We ran DFT-r2SCAN on triclinic Sr<sub>4</sub>Nb<sub>3</sub>O<sub>14</sub>P in P1, No. 1 and found that its nearest-neighbour P–O distance is 1.51 angstrom, its nearest-neighbour Nb–O distance is 1.81 angstrom and its nearest-neighbour Sr–O distance is 2.44 angstrom. When monoclinic Al<sub>2</sub>Ga<sub>2</sub>Fe<sub>2</sub>Ba<sub>3</sub>O<sub>12</sub> in P2<sub>1</sub>, No. 4 is calculated with r²SCAN+U, the nearest-neighbour Al–O distance is 1.76 angstrom, the nearest-neighbour Ga–O distance is 1.83 angstrom, the nearest-neighbour Fe–O distance is 1.87 angstrom and the nearest-neighbour Ba–O distance is 2.63 angstrom. When orthorhombic Ir<sub>4</sub>La<sub>3</sub>Ge<sub>4</sub> in Immm, No. 71 is calculated with DFT-r2SCAN, the nearest-neighbour Ir–Ge distance is 2.48 angstrom, the nearest-neighbour La–Ir distance is 3.19 angstrom and the nearest-neighbour La–Ge distance is 3.20 angstrom. When monoclinic Ag<sub>4</sub>Mg<sub>2</sub>Ba<sub>3</sub> in C2/m, No. 12 is calculated with DFT-r2SCAN, the nearest-neighbour Mg–Ag distance is 2.87 angstrom and the nearest-neighbour Ba–Ag distance is 3.36 angstrom. We ran DFT-r2SCAN on tetragonal RhYSi<sub>3</sub> in I4mm, No. 107 and found that its nearest-neighbour Rh–Si distance is 2.32 angstrom and its nearest-neighbour Y–Si distance is 3.05 angstrom. We ran DFT-r2SCAN on tetragonal SnGa<sub>4</sub>Ba<sub>2</sub>Ge<sub>3</sub> in P-4m2, No. 115 and found that its nearest-neighbour Ga–Ge distance is 2.58 angstrom, its nearest-neighbour Ga–Sn distance is 2.76 angstrom and its nearest-neighbour Ba–Ga distance is 3.46 angstrom. When monoclinic La<sub>4</sub>B<sub>3</sub>C<sub>4</sub> in P2/m, No. 10 is calculated with DFT-r2SCAN, the nearest-neighbour B–C distance is 1.45 angstrom and the nearest-neighbour La–C distance is 2.42 angstrom. When Ta3MnAl2C in Fd-3m is calculated with DFT-r2SCAN, the nearest-neighbour Ta–C distance is 2.20 angstrom and the nearest-neighbour Mn–Al distance is 2.53 angstrom. When orthorhombic sulphuryl chloride in Fdd2, No. 43 is calculated with r²SCAN+rVV10, the nearest-neighbour S–O distance is 1.42 angstrom and the nearest-neighbour S–Cl distance is 2.01 angstrom. We ran DFT-r2SCAN on Sr2Ag3Zn5 in Ibam and found that its first-neighbor distance r(Zn–Zn) is 2.55 angstrom, its nearest-neighbour Ag–Zn distance is 2.62 angstrom and its nearest-neighbour Sr–Zn distance is 3.35 angstrom. When TlY(SeO4)2 in P-3m1 is calculated with DFT-r2SCAN, the nearest-neighbour Se–O distance is 1.61 angstrom, the nearest-neighbour Y–O distance is 2.22 angstrom and the nearest-neighbour Tl–O distance is 3.10 angstrom. We ran r²SCAN+U on trigonal Np<sub>2</sub>NiK<sub>3</sub>O<sub>9</sub> in P-3m1, No. 164 and found that its nearest-neighbour Np–O distance is 1.97 angstrom, its nearest-neighbour Ni–O distance is 2.10 angstrom and its nearest-neighbour K–O distance is 2.86 angstrom. When SrIrO3 in C2/c is calculated with DFT-r2SCAN, the nearest-neighbour Ir–O distance is 2.01 angstrom and the nearest-neighbour Sr–O distance is 2.54 angstrom. When cubic Hf<sub>4</sub>N in Pm-3m, No. 221 is calculated with DFT-r2SCAN, the nearest-neighbour Hf–N distance is 2.25 angstrom and the first-neighbor distance r(Hf–Hf) is 3.18 angstrom. When orthorhombic Al<sub>3</sub>RhSc<sub>2</sub>YSi<sub>2</sub> in Amm2, No. 38 is calculated with DFT-r2SCAN, the nearest-neighbour Rh–Al distance is 2.54 angstrom, the nearest-neighbour Al–Si distance is 2.55 angstrom, the nearest-neighbour Sc–Rh distance is 2.75 angstrom and the nearest-neighbour Y–Rh distance is 2.88 angstrom. We ran r²SCAN+rVV10 on triclinic C<sub>11</sub>H<sub>11</sub>N<sub>3</sub>O<sub>2</sub> in P-1, No. 2 and found that its nearest-neighbour C–H distance is 1.07 angstrom, its nearest-neighbour C–N distance is 1.16 angstrom, its nearest-neighbour O–N distance is 1.23 angstrom and its first-neighbor distance r(C–C) is 1.36 angstrom. We ran DFT-r2SCAN on tetragonal Pd<sub>9</sub>Y<sub>2</sub>Ca in P4/mmm, No. 123 and found that its nearest-neighbour Y–Pd distance is 2.87 angstrom, its first-neighbor distance r(Pd–Pd) is 2.88 angstrom and its nearest-neighbour Ca–Pd distance is 2.90 angstrom. We ran DFT-r2SCAN on tetragonal In<sub>2</sub>Ba<sub>5</sub>As in I4/mcm, No. 140 and found that its first-neighbor distance r(In–In) is 2.87 angstrom, its nearest-neighbour Ba–In distance is 3.55 angstrom and its nearest-neighbour Ba–As distance is 3.66 angstrom. When RaAlSi5O2N7 in P1 is calculated with DFT-r2SCAN, the nearest-neighbour Si–O distance is 1.62 angstrom, the nearest-neighbour Si–N distance is 1.68 angstrom, the nearest-neighbour Al–O distance is 1.78 angstrom and the nearest-neighbour Ra–N distance is 2.85 angstrom. When tetragonal ZnRh<sub>4</sub>La<sub>2</sub>Ge<sub>3</sub> in P-4m2, No. 115 is calculated with DFT-r2SCAN, the nearest-neighbour Rh–Ge distance is 2.47 angstrom, the nearest-neighbour Rh–Zn distance is 2.52 angstrom and the nearest-neighbour La–Rh distance is 3.23 angstrom. When monoclinic C<sub>6</sub>H<sub>3</sub>Ag<sub>2</sub>ClO<sub>4</sub>S in P2<sub>1</sub>/c, No. 14 is calculated with r²SCAN+rVV10, the nearest-neighbour H–C distance is 1.08 angstrom, the nearest-neighbour C–O distance is 1.31 angstrom, the first-neighbor distance r(C–C) is 1.38 angstrom, the nearest-neighbour O–S distance is 1.46 angstrom, the nearest-neighbour C–Cl distance is 1.74 angstrom and the nearest-neighbour Ag–O distance is 2.29 angstrom. When orthorhombic Ga<sub>2</sub>PtLa in Cmcm, No. 63 is calculated with DFT-r2SCAN, the nearest-neighbour Pt–Ga distance is 2.53 angstrom, the first-neighbor distance r(Ga–Ga) is 2.57 angstrom, the nearest-neighbour La–Ga distance is 3.11 angstrom and the nearest-neighbour La–Pt distance is 3.26 angstrom. When orthorhombic RhTiSi<sub>2</sub> in Pnma, No. 62 is calculated with DFT-r2SCAN, the nearest-neighbour Rh–Si distance is 2.36 angstrom and the nearest-neighbour Ti–Si distance is 2.69 angstrom. When Ta3V3Pt2 in Pmm2 is calculated with DFT-r2SCAN, the nearest-neighbour Ta–V distance is 2.48 angstrom, the first-neighbor distance r(V–V) is 2.48 angstrom, the first-neighbor distance r(Ta–Ta) is 2.54 angstrom, the nearest-neighbour Ta–Pt distance is 2.76 angstrom and the nearest-neighbour V–Pt distance is 2.77 angstrom. When tetragonal Pd<sub>9</sub>Mg<sub>2</sub>La in P4/mmm, No. 123 is calculated with DFT-r2SCAN, the nearest-neighbour Mg–Pd distance is 2.75 angstrom, the first-neighbor distance r(Pd–Pd) is 2.76 angstrom and the nearest-neighbour La–Pd distance is 2.90 angstrom. We ran r²SCAN+U on orthorhombic Cu<sub>3</sub>B<sub>6</sub>O<sub>12</sub>·H<sub>2</sub>O in Fdd2, No. 43 and found that its nearest-neighbour H–O distance is 0.96 angstrom, its nearest-neighbour B–O distance is 1.46 angstrom and its nearest-neighbour Cu–O distance is 1.91 angstrom. When orthorhombic RuCoMn<sub>14</sub> in Cmmm, No. 65 is calculated with DFT-r2SCAN, the nearest-neighbour Mn–Co distance is 2.54 angstrom, the first-neighbor distance r(Mn–Mn) is 2.58 angstrom and the nearest-neighbour Mn–Ru distance is 2.63 angstrom. When cubic Nb<sub>3</sub>PaK<sub>4</sub>O<sub>12</sub> in Im-3m, No. 229 is calculated with DFT-r2SCAN, the nearest-neighbour Nb–O distance is 1.95 angstrom, the nearest-neighbour Pa–O distance is 2.14 angstrom and the nearest-neighbour K–O distance is 2.89 angstrom. When half-Heusler GaLiSi is calculated with DFT-r2SCAN, the nearest-neighbour Ga–Si distance is 2.52 angstrom and the nearest-neighbour Li–Ga distance is 2.52 angstrom. When monoclinic YKRb<sub>2</sub>Br<sub>6</sub> in P2<sub>1</sub>/c, No. 14 is calculated with r²SCAN+rVV10, the nearest-neighbour Y–Br distance is 2.78 angstrom, the nearest-neighbour K–Br distance is 3.15 angstrom and the nearest-neighbour Rb–Br distance is 3.40 angstrom. When monoclinic Pd<sub>2</sub>Ni<sub>2</sub>Ti<sub>2</sub>HfAs<sub>4</sub> in Pm, No. 6 is calculated with DFT-r2SCAN, the nearest-neighbour Ni–As distance is 2.31 angstrom, the nearest-neighbour Pd–As distance is 2.43 angstrom, the nearest-neighbour Ti–As distance is 2.49 angstrom and the nearest-neighbour Hf–As distance is 2.68 angstrom. We ran DFT-r2SCAN on hexagonal CuZr<sub>5</sub>Sb<sub>3</sub> in P6<sub>3</sub>/mcm, No. 193 and found that its nearest-neighbour Zr–Cu distance is 2.69 angstrom, its first-neighbor distance r(Zr–Zr) is 2.91 angstrom and its nearest-neighbour Zr–Sb distance is 2.94 angstrom.